Simulation summary

r2SCAN with HSE06 band edges gives interstitial H in Sr$_6$CaHfB$_6$O$_{18}$ in R$\bar{3}$ (in the growth that favours it most) a formation energy with the Fermi level at midgap of 1.56 eV.